Simulation summary

HSE06 run on HfZrO4 in P-1, Sb on Zr's site, an ordered alloy (remark: the host's gap may be too narrow; this method missed its lab check) finished: transition level (−/+) above E_v = 3.20 eV, transition level (−/+) below E_c = 2.25 eV
r²SCAN with HSE06 band edges run on GeSi3 in P-4m2, cadmium at the silicon position, at the 2g position of the ordered alloy, a site surrounded by 2 Si and 2 Ge atoms at 2.38 Å on average (remark: a charge may not be stable; this method missed its lab check) finished: double acceptor level (2−/−) above E_v = 0.82 eV, double acceptor level (2−/−) below E_c = 0.10 eV
r2SCAN run on an extra Ag atom in hydrogenated amorphous silicon, with 10% H, mean over cells' lowest sites (remark: not checked against measurements; a learned potential made the glass) finished: transition level (−/+) above E_v = 0.60 eV
r²SCAN+rVV10+SOC run on substrate-free 1L-GaSe with one adsorbed Ni atom (remark: the same atoms are lower as another defect; such values missed their lab check) finished: double acceptor level (2−/−) above E_v = 2.82 eV, double acceptor level (2−/−) below E_c = -0.25 eV, defect level ε(-1/-2) with respect to the vacuum level = -3.24 eV
r²SCAN+rVV10 run on Cl_Zr in free-standing monolayer β-ZrNCl (remark: the same atoms are lower as another defect; such values missed their lab check) finished: donor level (0/+) above E_v = 0.35 eV, donor level (0/+) below E_c = 1.84 eV, defect level ε(+1/0) with respect to the vacuum level = -6.60 eV, acceptor level (−/0) above E_v = 0.69 eV, acceptor level (−/0) below E_c = 1.51 eV, defect level ε(0/-1) with respect to the vacuum level = -6.26 eV
r²SCAN with HSE06 band edges run on rhombohedral aluminum fluoride, nickel at the aluminum position (remark: less sure for a partly filled d or f shell; the host's gap may be too narrow; this method missed its lab check) finished: donor level (0/+) above E_v = 2.04 eV, donor level (0/+) below E_c = 8.48 eV, acceptor level (−/0) above E_v = 3.86 eV, acceptor level (−/0) below E_c = 6.65 eV
HSE06 run on 2H-tungsten diselenide, iridium at the tungsten position (remark: spin-orbit coupling matters here, and is left out; less sure for a partly filled d or f shell) finished: donor level (0/+) above E_v = 0.63 eV, donor level (0/+) below E_c = 0.88 eV, acceptor level (−/0) above E_v = 0.92 eV, acceptor level (−/0) below E_c = 0.60 eV
HSE06 run on substrate-free 1L 2H-MoTe2 containing an intralayer Si interstitial (remark: the defect holds the carrier little better than the perfect sheet does; a charge is only barely stable; such values missed their lab check) finished: acceptor level (−/0) above E_v = 1.53 eV, acceptor level (−/0) below E_c = 0.04 eV, defect level ε(0/-1) with respect to the vacuum level = -3.68 eV
HSE06 run on 4H-silicon carbide, complex of chlorine at the carbon position and a missing carbon atom, h-site C next to h-site C, N↑ − N↓ equivalent to 1 μB with defect charge 0 and 0 μB with defect charge -1 finished: acceptor level (−/0) above E_v = 2.82 eV, acceptor level (−/0) below E_c = 0.32 eV
G₀W₀@r²SCAN + r²SCAN relaxation energies run on Si2ON2 in Cmc21, Ru on Si's site (remark: less sure for a partly filled d or f shell; the host's gap may be too narrow; not converged with the cell's size; not checked against measurements) finished: donor level (0/+) above E_v = 2.31 eV, acceptor level (−/0) above E_v = 4.13 eV
HISS run on IGZO in P2/m, platinum at the gallium position, cation-ordered structure, total magnetic moment 1 μB for q = +2 and 0 μB for q = +1 (remark: this method missed its lab check) finished: double donor level (+/2+) above E_v = 0.74 eV, double donor level (+/2+) below E_c = 3.30 eV
HSE06 run on tungsten trioxide in P2_1/c, molybdenum at the tungsten position (remark: not converged with the cell's size; less sure for a partly filled d or f shell; the carriers may be the host's own; the host's gap is unsure; a less sure level) finished: transition level (2−/0) above E_v = 2.60 eV, transition level (2−/0) below E_c = 0.51 eV
DD-r²SCAN run on w-aluminum nitride, chlorine at the nitrogen position, ground-state structure at each charge state q (remark: not checked against measurements) finished: donor level (0/+) above E_v = 5.85 eV, dε(+1/0)/dP, referenced to the VBM = -7 meV/GPa, pressure derivative of the (+1/0) level depth below the conduction-band minimum = 51 meV/GPa
HSE06 run on N_O defect in a-In-Ga-O (In/Ga = 1/5), 3-fold O site, pre-defect bonds to Ga of 1.80/1.85/1.95 Å (remark: a learned potential made the glass; not checked against measurements, and a related check on crystals missed; one site in one model) finished: transition level (−/+) above E_v = 1.78 eV
HSE06 on r²SCAN geometries run on one In atom inserted into a silicon-rich a-SiN:H network containing 13% hydrogen, average of the lowest-energy sites of the cells (remark: not checked against measurements; the glass is a bond-switching model; charge or spin leaves the guest in some cells) finished: donor level (0/+) above E_v = 2.29 eV
HSE06 run on zinc-blende GeSi in F-43m, erbium at the silicon position (remark: not converged with the cell's size; a charge may not be stable; not checked against measurements; 4f levels left out) finished: donor level (0/+) above E_v = 0.22 eV, donor level (0/+) below E_c = 0.87 eV, acceptor level (−/0) above E_v = 0.38 eV, acceptor level (−/0) below E_c = 0.71 eV
r2SCAN run on monoclinic HfO2 in P21/c, Ni on Hf's site, net spin 2 μB at charge +2 and 1 μB at charge +1 (remark: the same atoms are lower as another defect; one charge would lose its carrier to a band; the host itself traps this carrier about as well; this method missed its lab check) finished: double donor level (+/2+) above E_v = -0.23 eV, double donor level (+/2+) below E_c = 4.81 eV
r²SCAN+rVV10+SOC run on NH2 at an selenium site in freestanding monolayer 2H-MoSe2 (remark: such values missed their lab check) finished: donor level (0/+) above E_v = 0.77 eV, donor level (0/+) below E_c = 0.69 eV, defect level ε(+1/0) with respect to the vacuum level = -4.71 eV, acceptor level (−/0) above E_v = 1.62 eV, acceptor level (−/0) below E_c = -0.16 eV, defect level ε(0/-1) with respect to the vacuum level = -3.86 eV
DD-RSH-CAM run on α-beryllium oxide, interstitial molybdenum (remark: a lower state may be missing; less sure for a partly filled d or f shell; the carriers may be the host's own; a charge may not be stable; the host's gap may be too wide; the guest may have taken a host atom's site; this method missed its lab check) finished: transition level (4+/5+) above E_v = 1.69 eV, transition level (4+/5+) below E_c = 9.98 eV
DD-r²SCAN run on β-silicon nitride in P6_3/m, osmium at the silicon position, spin state with total moment 2 μB for defect charge -4 and 1 μB for defect charge -5, metastable form of the defect at charge -4 (remark: one charge is never the lowest (negative U); an unsure charge correction) finished: transition level (5−/4−) above E_v = 4.79 eV, transition level (5−/4−) below E_c = 2.16 eV
r²SCAN+rVV10+SOC run on substitutional defect C_S in an unsupported 1T-ZrS2 sheet one monolayer thick (remark: the same atoms are lower as another defect; such values missed their lab check) finished: transition level (0/2+) above E_v = 0.51 eV, transition level (0/2+) below E_c = 0.99 eV, defect level ε(+2/0) with respect to the vacuum level = -6.25 eV, transition level (2−/0) above E_v = 0.91 eV, transition level (2−/0) below E_c = 0.58 eV, defect level ε(0/-2) with respect to the vacuum level = -5.85 eV
HISS run on zinc-blende GaAs in F-43m, Si on Ga's site next to a vacancy of As, net spin 0 μB at charge 0 and 1 μB at charge -1 (remark: the same atoms are lower as another defect; this method missed its lab check) finished: acceptor level (−/0) above E_v = 1.38 eV, acceptor level (−/0) below E_c = 0.34 eV
r2SCAN run on alpha-alumina in R-3c, complex of fluorine at the oxygen position and interstitial hydrogen, ground-state structure at each charge state q (remark: not checked against measurements) finished: transition level (2−/0) above E_v = 6.96 eV, dε(0/-2)/dP, referenced to the VBM = 29 meV/GPa, pressure derivative of the (0/-2) level depth below the conduction-band minimum = 21 meV/GPa
HSE06 run on arsenic triselenide in C2/m, ruthenium at the arsenic position, Wyckoff position 4i, 6-fold coordinated by Se, average bond length 2.68 Å (remark: may be too deep; less sure for a partly filled d or f shell; this method missed its lab check) finished: acceptor level (−/0) above E_v = 0.63 eV, acceptor level (−/0) below E_c = 0.39 eV